- potassium tetraborate (K₂B₄O₇) (P-1), neutral V_B: r²SCAN M_tot(with vacancy) − M_tot(pristine) 1 Bohr magnetons
- Ge₂Te₃ (R-3m): r2SCAN+rVV10 volumetric mass density 6.34 g/cm^3, decomposition energy (negative if stable) 47 meV/atom, atomization energy per atom 3.12 eV per atom, D(EF) 0.53 per eV per atom